| Compound | Space group | Case | Method | Result |
|---|---|---|---|---|
| cubic perovskite cesium magnesium fluoride | - | - | r²SCAN | shear elastic modulus 43 GPa; modulus of elasticity 107 GPa |
| (11-1)-oriented NiTeO4 surface | P21/c | slab: large | r²SCAN | ΔE_NH3* (r2SCAN) -1.80 eV |